Crystal  Space group  Case  Theory  Remark  Result
NiSi2  Fm-3m  -  GGA-PBE  -  electronic DOS in a window of about ±0.2 eV centered on the Fermi energy 0.291 states/eV per atom; avg. Fermi velocity vF 6.643 10⁵ m/s
AuGa3  Amm2  (001) plane strained biaxially by +3%  r²SCAN  -  electronic DOS in a window of about ±0.2 eV centered on the Fermi energy 0.349 states/eV per atom
HfNb3N4  Pmm2  (010) plane strained biaxially by +1.5%  GGA-PBEsol  -  electronic DOS in a window of about ±0.2 eV centered on the Fermi energy 0.348 states/eV per atom; strain energy 9.732 meV atom⁻¹; direction-averaged in-plane stress σip (positive for tension) 9.875 GPa
TaVN2  P4/mmm  -  GGA-PBE  -  electronic DOS in a window of about ±0.2 eV centered on the Fermi energy 0.769 states/eV per atom; avg. Fermi velocity vF 4.662 10⁵ m/s
HgZn2Pb  F-43m  -  GGA-PBE  -  electronic DOS in a window of about ±0.2 eV centered on the Fermi energy 0.467 states/eV per atom; avg. Fermi velocity vF 10.52 10⁵ m/s
RhCo  R-3m  -  GGA-PBEsol  -  electronic DOS in a window of about ±0.2 eV centered on the Fermi energy 1.524 states/eV per atom; avg. Fermi velocity vF 3.583 10⁵ m/s; spin polarization near EF -16.12 %; highest spin magnetic moment among all atomic sites 1.733 Bohr magnetons; E − E(Pm) 9.73 meV atom⁻¹
Si  Pm-3m  at 5 GPa  GGA-PBE  -  electronic DOS in a window of about ±0.2 eV centered on the Fermi energy 0.415 states/eV per atom; avg. Fermi velocity vF 13.20 10⁵ m/s
L12 Ni3Pt  Pm-3m  -  PW91  -  electronic DOS in a window of about ±0.2 eV centered on the Fermi energy 1.606 states/eV per atom; avg. Fermi velocity vF 2.603 10⁵ m/s; spin polarization near EF -61.43 %; highest spin magnetic moment among all atomic sites 0.674 Bohr magnetons
YGa2  P6/mmm  -  GGA-PBE  -  electronic DOS in a window of about ±0.2 eV centered on the Fermi energy 0.415 states/eV per atom; avg. Fermi velocity vF 6.439 10⁵ m/s
PbCdTe2  P-6m2  -  SCAN  -  electronic DOS in a window of about ±0.2 eV centered on the Fermi energy 0.247 states/eV per atom
Au5FBr4  I4/mmm  -  AM05  -  electronic DOS in a window of about ±0.2 eV centered on the Fermi energy 0.347 states/eV per atom
WCu2Al  Fm-3m  -  GGA-PBEsol  doubtful  electronic DOS in a window of about ±0.2 eV centered on the Fermi energy 1.008 states/eV per atom; highest spin magnetic moment among all atomic sites 0.406 Bohr magnetons